Simulation summary

According to r2SCAN, Cd7Te6S in R3m has a shear modulus G of 14 GPa and a modulus of elasticity of 38 GPa. At the r2SCAN level, Rh3Si in I4/mcm shows a shear modulus G of 89 GPa and a modulus of elasticity of 238 GPa. At the r2SCAN level, tetragonal PdRb2H4 in P4_2/mnm shows a shear modulus G of 7 GPa and a modulus of elasticity of 17 GPa. According to r2SCAN, orthorhombic Cr2VB4 in Immm has a shear modulus G of 222 GPa and a modulus of elasticity of 501 GPa. At the r²SCAN+rVV10 level, Ta8InTe in Cmcm shows a shear modulus G of 44 GPa and a modulus of elasticity of 120 GPa. At the r2SCAN level, orthorhombic HfOI2 in Immm shows a shear modulus G of 19 GPa and a modulus of elasticity of 48 GPa. According to r2SCAN, LiTlHgZnS4 in I-4 has a shear modulus G of 19 GPa and a modulus of elasticity of 51 GPa. At the r2SCAN level, Mg17Ga12 in I-43m shows a shear modulus G of 20 GPa and a modulus of elasticity of 53 GPa. At the r²SCAN+rVV10 level, cubic Nb2IF4 in Im-3m shows a shear modulus G of 11 GPa and a modulus of elasticity of 28 GPa. According to r2SCAN, tetragonal ReScMgN4 in P4_122 has a shear modulus G of 103 GPa and a modulus of elasticity of 259 GPa. At the r2SCAN level, orthorhombic PtNi9 in Cmmm shows a shear modulus G of 101 GPa and a modulus of elasticity of 263 GPa. According to r2SCAN, monoclinic Ta2Sc4C5 in P2/m has a shear modulus G of 133 GPa and a modulus of elasticity of 320 GPa. At the r²SCAN+rVV10 level, trigonal Sn2Ca6BaTl2As2Se7 in P-3m1 shows a shear modulus G of 24 GPa and a modulus of elasticity of 60 GPa. According to r²SCAN+rVV10, NiAs-type PdSb has a shear modulus G of 35 GPa and a modulus of elasticity of 95 GPa. According to r2SCAN, orthorhombic Li2GeSe3 in Cmc2_1 has a shear modulus G of 13 GPa and a modulus of elasticity of 33 GPa. According to r²SCAN+rVV10, trigonal Be2CaAs2 in P-3m1 has a shear modulus G of 55 GPa and a modulus of elasticity of 134 GPa. At the r2SCAN level, triclinic TaHf9InO21 in P-1 shows a shear modulus G of 77 GPa and a modulus of elasticity of 197 GPa. At the PBEsol level, monoclinic AlPt5Zr in C2/m shows a shear modulus G of 99 GPa and a modulus of elasticity of 260 GPa. At the r2SCAN level, orthorhombic TaBa2Sb3 in Pnma shows a shear modulus G of 17 GPa and a modulus of elasticity of 43 GPa. According to r2SCAN, wurtz-stannite SnCdLi2S4 has a shear modulus G of 16 GPa and a modulus of elasticity of 43 GPa. According to r2SCAN, monoclinic CoCd2TeO6 in P2_1/c has a shear modulus G of 56 GPa and a modulus of elasticity of 151 GPa. At the r2SCAN level, orthorhombic AlInTi4N2 in Pmmn shows a shear modulus G of 113 GPa and a modulus of elasticity of 275 GPa. According to r²SCAN+U, tetragonal MoCrO4 in P-42_1m has a shear modulus G of 116 GPa and a modulus of elasticity of 298 GPa. At the r2SCAN level, tetragonal InN in P4_2/mnm shows a shear modulus G of 47 GPa and a modulus of elasticity of 126 GPa.